PBE0@PBE gives a two-dimensional (2D) nanosheet of TlI a calculated smallest valence-to-conduction band gap at the same k-point of 4.148 eV.